1. Al(CH3)F2 adsorbed on the Al-terminated Al3Ta(110) surface: detailed balance with unit sticking on optB88-vdW//rev-vdW-DF2 (remark: the same calculation in rev-vdW-DF2 missed its lab check on binding energies) common logarithm of the desorption rate coefficient k_des in s⁻¹ at 200 °C -4.5, common logarithm of the desorption rate coefficient k_des in s⁻¹ at 300 °C -0.7, common logarithm of the desorption rate coefficient k_des in s⁻¹ at 400 °C 1.9
2. SiH3I adsorbed on Si-terminated CoSi2(111): detailed balance with unit sticking on r2SCAN+rVV10//rev-vdW-DF2 (remark: the same calculation in rev-vdW-DF2 missed its lab check on binding energies) common logarithm of the desorption rate coefficient k_des in s⁻¹ at 200 °C 11.9, common logarithm of the desorption rate coefficient k_des in s⁻¹ at 300 °C 12.4, common logarithm of the desorption rate coefficient k_des in s⁻¹ at 400 °C 12.7
3. iPr-dad adsorbed on Ni/Si-terminated NiSi(111), iPr-dad: 1,4-diisopropyl-1,4-diazabutadiene: detailed balance with unit sticking on rev-vdW-DF2 (remark: this method missed its lab check on binding energies; the surface itself rearranges) common logarithm of the desorption rate coefficient k_des in s⁻¹ at 200 °C -15.9, common logarithm of the desorption rate coefficient k_des in s⁻¹ at 300 °C -9.5, common logarithm of the desorption rate coefficient k_des in s⁻¹ at 400 °C -5.1
4. SiF4/Mo(110): detailed balance with unit sticking on rev-vdW-DF2 (remark: this method missed its lab check on binding energies) common logarithm of the desorption rate coefficient k_des in s⁻¹ at 200 °C 12.9, common logarithm of the desorption rate coefficient k_des in s⁻¹ at 300 °C 13.1, common logarithm of the desorption rate coefficient k_des in s⁻¹ at 400 °C 13.2
5. N(CH3)3/Cu(111): detailed balance with unit sticking on rev-vdW-DF2 (remark: this method missed its lab check on binding energies) common logarithm of the desorption rate coefficient k_des in s⁻¹ at 200 °C 8.6, common logarithm of the desorption rate coefficient k_des in s⁻¹ at 300 °C 9.9, common logarithm of the desorption rate coefficient k_des in s⁻¹ at 400 °C 10.8
6. Si-terminated hexagonal MoSi2(10-11) with adsorbed HCHO: detailed balance with unit sticking on optB88-vdW//rev-vdW-DF2 (remark: the same calculation in rev-vdW-DF2 missed its lab check on binding energies) common logarithm of the desorption rate coefficient k_des in s⁻¹ at 200 °C -2.0, common logarithm of the desorption rate coefficient k_des in s⁻¹ at 300 °C 1.3, common logarithm of the desorption rate coefficient k_des in s⁻¹ at 400 °C 3.6
7. HN(CH3)2/CoSi(100) with mixed Co/Si termination: detailed balance with unit sticking on optB88-vdW//rev-vdW-DF2 (remark: the same calculation in rev-vdW-DF2 missed its lab check on binding energies) common logarithm of the desorption rate coefficient k_des in s⁻¹ at 200 °C 2.1, common logarithm of the desorption rate coefficient k_des in s⁻¹ at 300 °C 4.7, common logarithm of the desorption rate coefficient k_des in s⁻¹ at 400 °C 6.4
8. AlCp adsorbed on Al-terminated Al3Ti(110): detailed balance with unit sticking on rev-vdW-DF2 (remark: this method missed its lab check on binding energies) common logarithm of the desorption rate coefficient k_des in s⁻¹ at 200 °C -3.7, common logarithm of the desorption rate coefficient k_des in s⁻¹ at 300 °C -0.3, common logarithm of the desorption rate coefficient k_des in s⁻¹ at 400 °C 2.1
9. AlHCl2 adsorbed on Co(0001): detailed balance with unit sticking on optB88-vdW//rev-vdW-DF2 (remark: the same calculation in rev-vdW-DF2 missed its lab check on binding energies; a bond is so stretched that an adsorbate may be little more than its pieces; some starts fell apart, so it may be short-lived) common logarithm of the desorption rate coefficient k_des in s⁻¹ at 200 °C -1.4, common logarithm of the desorption rate coefficient k_des in s⁻¹ at 300 °C 1.6, common logarithm of the desorption rate coefficient k_des in s⁻¹ at 400 °C 3.7
10. SiHCl3 adspecies on the Si-terminated (011) surface of PtSi (cell axes b < a < c): detailed balance with unit sticking on rev-vdW-DF2 (remark: this method missed its lab check on binding energies) common logarithm of the desorption rate coefficient k_des in s⁻¹ at 200 °C 12.6, common logarithm of the desorption rate coefficient k_des in s⁻¹ at 300 °C 13.0, common logarithm of the desorption rate coefficient k_des in s⁻¹ at 400 °C 13.4
11. O3/Rh(211): detailed balance with unit sticking on optB88-vdW//rev-vdW-DF2 (remark: the same calculation in rev-vdW-DF2 missed its lab check on binding energies; some starts fell apart, so it may be short-lived) common logarithm of the desorption rate coefficient k_des in s⁻¹ at 200 °C -17.0, common logarithm of the desorption rate coefficient k_des in s⁻¹ at 300 °C -11.3, common logarithm of the desorption rate coefficient k_des in s⁻¹ at 400 °C -7.4
12. H2 adsorbed on the Mo/N-terminated (001) surface of β-Mo2N: detailed balance with unit sticking on rev-vdW-DF2 (remark: this method missed its lab check on binding energies) common logarithm of the desorption rate coefficient k_des in s⁻¹ at 200 °C 9.6, common logarithm of the desorption rate coefficient k_des in s⁻¹ at 300 °C 10.5, common logarithm of the desorption rate coefficient k_des in s⁻¹ at 400 °C 11.2
13. adsorbed AlH3(N(CH3)3) on CoAl(110) with Al/Co termination: detailed balance with unit sticking on r2SCAN+rVV10//rev-vdW-DF2 (remark: the same calculation in rev-vdW-DF2 missed its lab check on binding energies; the slab's lower magnetic state isn't used) common logarithm of the desorption rate coefficient k_des in s⁻¹ at 200 °C -24.0, common logarithm of the desorption rate coefficient k_des in s⁻¹ at 300 °C -16.8, common logarithm of the desorption rate coefficient k_des in s⁻¹ at 400 °C -11.9
14. CH2NH adsorbed on the Si-terminated NbSi2(10-12) surface: detailed balance with unit sticking on RPBE//rev-vdW-DF2 (remark: the same calculation in rev-vdW-DF2 missed its lab check on binding energies) common logarithm of the desorption rate coefficient k_des in s⁻¹ at 200 °C 6.7, common logarithm of the desorption rate coefficient k_des in s⁻¹ at 300 °C 8.6, common logarithm of the desorption rate coefficient k_des in s⁻¹ at 400 °C 10.0
15. CH3CCC(CH3)O/NiAl(110) with mixed Al/Ni termination: detailed balance with unit sticking on r2SCAN+rVV10//rev-vdW-DF2 (remark: the same calculation in rev-vdW-DF2 missed its lab check on binding energies) common logarithm of the desorption rate coefficient k_des in s⁻¹ at 200 °C -11.6, common logarithm of the desorption rate coefficient k_des in s⁻¹ at 300 °C -6.1, common logarithm of the desorption rate coefficient k_des in s⁻¹ at 400 °C -2.3
16. CH3CH2CH2CH3/Pt(111): detailed balance with unit sticking on rev-vdW-DF2 (remark: this method missed its lab check on binding energies) common logarithm of the desorption rate coefficient k_des in s⁻¹ at 200 °C 9.8, common logarithm of the desorption rate coefficient k_des in s⁻¹ at 300 °C 10.8, common logarithm of the desorption rate coefficient k_des in s⁻¹ at 400 °C 11.5
17. SiCl2I2 adsorbed on the Si-terminated Mo3Si(110) surface: detailed balance with unit sticking on rev-vdW-DF2 (remark: this method missed its lab check on binding energies) common logarithm of the desorption rate coefficient k_des in s⁻¹ at 200 °C -4.7, common logarithm of the desorption rate coefficient k_des in s⁻¹ at 300 °C -0.9, common logarithm of the desorption rate coefficient k_des in s⁻¹ at 400 °C 1.7
18. RuF3/Ru(0001): detailed balance with unit sticking on RPBE//rev-vdW-DF2 (remark: the same calculation in rev-vdW-DF2 missed its lab check on binding energies; some starts fell apart, so it may be short-lived) common logarithm of the desorption rate coefficient k_des in s⁻¹ at 200 °C -14.1, common logarithm of the desorption rate coefficient k_des in s⁻¹ at 300 °C -8.4, common logarithm of the desorption rate coefficient k_des in s⁻¹ at 400 °C -4.3
19. adsorbed Al(CH3CH(CH2)CH3)2[MeC(NMe)2] on the aluminum/rhodium-terminated (110) surface of RhAl, Me-amd: N,N'-dimethylacetamidinate: detailed balance with unit sticking on optB88-vdW//rev-vdW-DF2 (remark: the same calculation in rev-vdW-DF2 missed its lab check on binding energies) common logarithm of the desorption rate coefficient k_des in s⁻¹ at 200 °C -0.2, common logarithm of the desorption rate coefficient k_des in s⁻¹ at 300 °C 3.6, common logarithm of the desorption rate coefficient k_des in s⁻¹ at 400 °C 6.3
20. CO/Ir(211): detailed balance with unit sticking on RPBE//rev-vdW-DF2 (remark: the same calculation in rev-vdW-DF2 missed its lab check on binding energies) common logarithm of the desorption rate coefficient k_des in s⁻¹ at 200 °C -6.4, common logarithm of the desorption rate coefficient k_des in s⁻¹ at 300 °C -2.6, common logarithm of the desorption rate coefficient k_des in s⁻¹ at 400 °C 0.1
21. SiClF3 adsorbed on the Si-terminated TaSi2(10-12) surface: detailed balance with unit sticking on optB88-vdW//rev-vdW-DF2 (remark: the same calculation in rev-vdW-DF2 missed its lab check on binding energies) common logarithm of the desorption rate coefficient k_des in s⁻¹ at 200 °C 12.3, common logarithm of the desorption rate coefficient k_des in s⁻¹ at 300 °C 12.8, common logarithm of the desorption rate coefficient k_des in s⁻¹ at 400 °C 13.1
22. SiH2(CH3)2 adsorbed on Ni(111): detailed balance with unit sticking on r2SCAN+rVV10//rev-vdW-DF2 (remark: the same calculation in rev-vdW-DF2 missed its lab check on binding energies; some starts fell apart, so it may be short-lived) common logarithm of the desorption rate coefficient k_des in s⁻¹ at 200 °C 11.4, common logarithm of the desorption rate coefficient k_des in s⁻¹ at 300 °C 11.9, common logarithm of the desorption rate coefficient k_des in s⁻¹ at 400 °C 12.3
23. CpH adsorbed on Si-terminated ZrSi2(021) (axes c < a < b): detailed balance with unit sticking on optB88-vdW//rev-vdW-DF2 (remark: the same calculation in rev-vdW-DF2 missed its lab check on binding energies) common logarithm of the desorption rate coefficient k_des in s⁻¹ at 200 °C 3.3, common logarithm of the desorption rate coefficient k_des in s⁻¹ at 300 °C 5.8, common logarithm of the desorption rate coefficient k_des in s⁻¹ at 400 °C 7.6
24. SiBr4* on Si-terminated t-WSi2(112): detailed balance with unit sticking on optB88-vdW//rev-vdW-DF2 (remark: the same calculation in rev-vdW-DF2 missed its lab check on binding energies) common logarithm of the desorption rate coefficient k_des in s⁻¹ at 200 °C 10.4, common logarithm of the desorption rate coefficient k_des in s⁻¹ at 300 °C 11.3, common logarithm of the desorption rate coefficient k_des in s⁻¹ at 400 °C 12.0